Calculated properties

Task: estimate the r2SCAN+rVV10 result for a (0001)-oriented surface of InBiTe3 [R-3m].
Answer: surface energy 0.2 J/m²

Q: What does r2SCAN+rVV10 give for a (10-12)-oriented surface of Nb3FeCo2Te6 [P31m]?
A: The surface energy is 0.7 J/m².

Q: What does r2SCAN give for a (112)-oriented surface of V11MnN6 [Cm]?
A: The surface energy is 2.5 J/m².

Q: What does r2SCAN give for a (211)-oriented surface of chalcopyrite-type ZnGeP2?
A: The surface energy is 1.0 J/m².

Q: What does r2SCAN give for a (103)-oriented surface of Hf2Si [I4/mcm]?
A: The surface energy is 2.5 J/m².

Q: What does r2SCAN give for the (10-14) surface of FeInO3 [R32]?
A: The surface energy is 1.2 J/m².

Q: What does r2SCAN give for a (10-14)-oriented surface of GaNi6Co [R-3m]?
A: The surface energy is 2.0 J/m².

Q: What does r2SCAN give for the (001) surface of La2Mn2Ge2N [C2/m]?
A: The surface energy is 0.9 J/m².

Q: What does r2SCAN give for a (10-10)-oriented surface of PbGe2O6 [P321]?
A: The surface energy is 1.2 J/m².

Task: estimate the r2SCAN result for a (331)-oriented surface of InPt6Hf [Fm-3m].
Answer: surface energy 2.0 J/m²

Q: What does r2SCAN give for a (211)-oriented surface of Fe3GeH [Pm-3m]?
A: The surface energy is 1.5 J/m².

Q: What does r2SCAN give for the (11-20) surface of La13Gd3O23 [P3m1]?
A: The surface energy is 1.1 J/m².